Computed values

| Formula | Theory | Remark | Result |
|---|---|---|---|
| Al0.1875Ga0.8125As/GaAs on GaAs(110) | HSE06 with spin–orbit coupling | - | electron barrier from Al₀.₁₈₇₅Ga₀.₈₁₂₅As into GaAs -0.125 eV; hole barrier from Al₀.₁₈₇₅Ga₀.₈₁₂₅As into GaAs -0.105 eV; computed E_g(Al₀.₁₈₇₅Ga₀.₈₁₂₅As) 1.534 eV; computed E_g(GaAs) 1.304 eV |
| Sr0.5Pb0.5Zr0.75Ti0.25O3/CaZr0.75Hf0.25O3 on Sr0.5Pb0.5Zr0.75Ti0.25O3(001) | a dielectric-dependent hybrid with spin–orbit coupling | this method failed a lab check: barrier for electrons | electron barrier from Sr₀.₅Pb₀.₅Zr₀.₇₅Ti₀.₂₅O₃ into CaZr₀.₇₅Hf₀.₂₅O₃ 1.526 eV |
| InGaP (50% In)/InAlP (25% In) heterojunction, strained to GaAs (110) | HSE06 with spin–orbit coupling | - | electron barrier from In₀.₅Ga₀.₅P into In₀.₂₅Al₀.₇₅P -0.146 eV; hole barrier from In₀.₅Ga₀.₅P into In₀.₂₅Al₀.₇₅P 0.354 eV; computed E_g(In₀.₅Ga₀.₅P) 1.945 eV; computed E_g(In₀.₂₅Al₀.₇₅P) 2.154 eV |
| In₀.₄₃₇₅Al₀.₀₆₂₅Ga₀.₅As/InAlAs (43.75% In) heterojunction, strained to InP (110) | HSE06 with spin–orbit coupling | - | electron barrier from In₀.₄₃₇₅Al₀.₀₆₂₅Ga₀.₅As into In₀.₄₃₇₅Al₀.₅₆₂₅As 0.498 eV; hole barrier from In₀.₄₃₇₅Al₀.₀₆₂₅Ga₀.₅As into In₀.₄₃₇₅Al₀.₅₆₂₅As 0.275 eV; computed E_g(In₀.₄₃₇₅Al₀.₀₆₂₅Ga₀.₅As) 0.724 eV; computed E_g(In₀.₄₃₇₅Al₀.₅₆₂₅As) 1.497 eV |
| KTaO3/Sr0.5Pb0.5SnO3 on KTaO3(001) | a dielectric-dependent hybrid with spin–orbit coupling | this method failed a lab check: barrier for electrons | electron barrier from KTaO₃ into Sr₀.₅Pb₀.₅SnO₃ 0.337 eV |
| AlSb/AlGaSb (18.75% Al) heterojunction, strained to GaSb (001) | HSE06 with spin–orbit coupling | - | electron barrier from AlSb into Al₀.₁₈₇₅Ga₀.₈₁₂₅Sb -0.292 eV; hole barrier from AlSb into Al₀.₁₈₇₅Ga₀.₈₁₂₅Sb -0.364 eV; computed E_g(AlSb) 1.456 eV; computed E_g(Al₀.₁₈₇₅Ga₀.₈₁₂₅Sb) 0.800 eV |
| Ge/Si0.65625Ge0.34375 on Ge(110) | HSE06 with spin–orbit coupling | - | electron barrier from Ge into Si₀.₆₅₆₂₅Ge₀.₃₄₃₇₅ -0.245 eV; hole barrier from Ge into Si₀.₆₅₆₂₅Ge₀.₃₄₃₇₅ 0.390 eV; computed E_g(Ge) 0.716 eV; computed E_g(Si₀.₆₅₆₂₅Ge₀.₃₄₃₇₅) 0.861 eV |
| KNbO₃/KTaO₃ heterojunction, strained to SrTiO₃ (001) | a dielectric-dependent hybrid with spin–orbit coupling | this method failed a lab check: barrier for electrons | electron barrier from KNbO₃ into KTaO₃ 0.672 eV |